Calculations on a neutral Bi-on-Sr antisite (site 3 of 3) in Sr7Bi3O2 (I4/mmm) (24-atom cell) with r2SCAN meta-GGA yield an average displacement of first-nearest-neighbor atoms away from the defect site of 0.077 Å and a largest displacement of a host atom of 0.338 Å. Calculations on a neutral Sc-on-Al antisite in Sc3AgAl3Ge2 (P31m) (27-atom cell) with r2SCAN meta-GGA yield an average displacement of first-nearest-neighbor atoms away from the defect site of 0.034 Å and a largest displacement of a host atom of 0.175 Å. Calculations on a neutral O monovacancy ($\mathrm{V_{O}}$) (next to 3 Ti) in orthorhombic NbTiO$_4$ (Pmma, no. 51) (24-atom cell) with r2SCAN meta-GGA yield an average displacement of first-nearest-neighbor atoms away from the defect site of 0.022 Å and a largest displacement of a host atom of 0.139 Å. Calculations on a neutral O monovacancy ($\mathrm{V_{O}}$) (4-fold site) in tetragonal RhMgSr$_2$O$_6$ (I4/m, no. 87) (30-atom cell) with r2SCAN meta-GGA (remark: not the ground state) yield an average displacement of first-nearest-neighbor atoms away from the defect site of 0.145 Å and a largest displacement of a host atom of 0.396 Å.